DFT results

When solid Al2(dmap)2(Me)4 (molecular crystal, space group P21/c, 4 formula units per primitive cell, hypothetical packing copied from the In analogue, an ordered model of a disordered crystal) is calculated with rev-vdW-DF2, the mean Al-O bond length is 1.917 Å, the mean Al-C bond length is 1.996 Å, the mean Al-N bond length is 2.372 Å, the shortest intermolecular H-H contact is 2.11 Å, the shortest intermolecular C-H contact is 2.70 Å and the shortest intermolecular C-C contact is 3.73 Å.

When solid Al2(C7H10NO)2(Me)4 (C7H10NO has SMILES [O-]N=C1CC2CCC1C2) (molecular crystal, space group C2/c, 2 formula units per primitive cell) is calculated with rev-vdW-DF2, the mean Al-O bond length is 1.824 Å, the mean Al-N bond length is 1.978 Å, the mean Al-C bond length is 1.981 Å, the shortest intermolecular H-H contact is 2.08 Å, the shortest intermolecular O-H contact is 2.48 Å and the shortest intermolecular C-H contact is 2.82 Å.